Calculated properties

Within GGA-PBEsol, In<sub>3</sub>AlGa<sub>3</sub>P<sub>2</sub>As<sub>5</sub> (Cm) is found to have a volume of 24.2 Å³ per atom.
Within r²SCAN+D3(BJ), SnWS<sub>3</sub>Se (C2/m) is found to have a volume of 21.7 Å³ per atom.
Within GGA-PBEsol, Sr3AsSb (Pmmn) is found to have a volume of 34.5 Å³ per atom.
Au<sub>5</sub>Sn<sub>4</sub> (I4/m) was studied in MACE-MPA-0 (machine-learned potential), where its volume equals 25.0 Å³ per atom.
Within GGA-PBEsol, Ru<sub>4</sub>CoIr<sub>7</sub> (C2) is found to have a volume of 13.5 Å³ per atom.
Within GGA-PBEsol, Ga<sub>2</sub>Al<sub>2</sub>PSbAs<sub>2</sub> (Pm) is found to have a volume of 23.5 Å³ per atom.
Within GGA-PBEsol, Ni<sub>3</sub>PtS<sub>4</sub> (Fmmm) is found to have a volume of 16.0 Å³ per atom.
Fe<sub>10</sub>SnPb (C2/m) was studied in GGA-PBEsol, where its volume equals 12.5 Å³ per atom.
Within r²SCAN, WTa<sub>6</sub> (C2/m) is found to have a volume of 17.7 Å³ per atom.
WMo8 (I4/mmm) was studied in EAM (force field), where its volume equals 15.7 Å³ per atom.
Within GGA-PBEsol, Cd<sub>8</sub>Zn<sub>2</sub>SeS<sub>7</sub>Te<sub>2</sub> (C2) is found to have a volume of 25.6 Å³ per atom.
CaZr<sub>4</sub>Zn<sub>5</sub> (P4/mmm) was studied in r²SCAN+rVV10, where its volume equals 19.1 Å³ per atom.